DFT results

PBEsol predicts that polar orthorhombic (Pca21) HfO2 with Al on 6.25% of the cation sites and compensating vacancies on 1.56% of the O sites ((111) film at -1% biaxial strain, one quasi-random Hf30Al2O63 cell) (remark: not checked against measurements) has a mean static dielectric constant at fixed strain of 24.2, an ε⊥ (static, normal to the film plane, fixed strain) of 25.6, a mean optical dielectric constant of 5.03, a clamped static relative permittivity along a (long axis) of 19.8, an ε22(0), electronic plus ionic, at fixed strain of 24.3 and an εcc(0) at fixed strain, c being the polar axis of 28.5.
r2SCAN+rVV10 on r2SCAN geometries predicts that an extra K atom in amorphous Nb2O5 (charge +1, Fermi level at mid-gap, mean over cells' lowest sites) (remark: not checked against measurements; a learned potential made the glass) has a dissolution energy relative to bulk K of -4.03 eV and an incorporation energy relative to an isolated K atom of -4.95 eV.
transition-state theory on optB88-vdW//r2SCAN+rVV10 predicts that the reaction O-H* + SiMe3(NMe2) → O-SiMe3* + HNMe2 (SiMe3(NMe2) = (dimethylamino)trimethylsilane) on amorphous TiO2 surface with an OH density of 4.1 nm⁻² (10 Pa gas pressure, 1.46 nm² cell) (remark: r2SCAN+rVV10 missed its lab check on sticking probabilities; one patch of a glass that a learned potential made) has a base-10 logarithm of the per-site net rate in s⁻¹ at 150 °C, assuming no competing reactions of 4.4, a base-10 logarithm of the per-site net rate in s⁻¹ at 250 °C, assuming no competing reactions of 4.3, a base-10 logarithm of the per-site net rate in s⁻¹ at 350 °C, assuming no competing reactions of 4.1 and a base-10 logarithm of the per-site net rate in s⁻¹ at 450 °C, assuming no competing reactions of 3.6.
r2SCAN with HSE06 band edges gives Co at an interstitial site in Ge1 Si3 in P-4m2, tetragonal (alloy with ordered site occupancies) (remark: a lower state may be missing; this method missed its lab check on levels) a ZPL energy for hole capture by the 0 charge state of 0.77 eV, a dFC (hole capture, initial charge state 0) of 0.07 eV and a 300 K emission peak width (FWHM) for capture of a VBM hole by the 0 charge state of 0.15 eV.
HSE06 gives N at an interstitial site in Hf1 O4 Zr1 in Pc, monoclinic (polar orthorhombic phase, Hf and Zr in alternate (001) planes, charge 0, spin 1/2, about C1 symmetry, nucleus: Zr with 7 O at 2.03 to 2.27 Å, 4.58 Å from the atom with the most spin) (remark: the isotropic part lacks core polarization) an axial hyperfine parameter b of ⁹¹Zr (defined by A∥ = a + 2b) of -0.65 MHz.
transition-state theory with Eckart tunneling on ωB97M-V//ωB97X-D3(BJ) predicts that the gas-phase silylation AlF3 + SiH4 → Al(SiH3)F2 + HF (remark: not checked against measurements) has a base-10 logarithm of the high-pressure-limit probability of reaction per collision at 100 °C of -25.8, a base-10 logarithm of the high-pressure-limit probability of reaction per collision at 200 °C of -20.9, a base-10 logarithm of the high-pressure-limit probability of reaction per collision at 300 °C of -17.7 and a base-10 logarithm of the high-pressure-limit probability of reaction per collision at 400 °C of -15.4.
ωB97X-D3(BJ) gives the transition state of the gas-phase ligand exchange PtCl2(CO)2 + Al(CH3)3 → Pt(CH3)Cl(CO)2 + Al(CH3)2Cl (singlet path) a Pt-Cl distance (breaking bond) of 2.45 angstrom, a Pt-Cl Mayer bond order (breaking bond) of 0.47, an Al-C distance (breaking bond) of 2.08 angstrom, an Al-C Mayer bond order (breaking bond) of 0.75, a bond-forming Pt···C distance of 2.52 angstrom and a MBO(Pt···C) for the bond being formed of 0.24.
ωB97M-V//ωB97X-D3(BJ) predicts that the electron-induced loss of a singly charged chlorine cation from gas-phase ZrOCl2 leaving neutral ZrOCl and 2 free electrons (remark: not checked against measurements) has an Eth (thermochemical, 0 K) of 18.11 eV.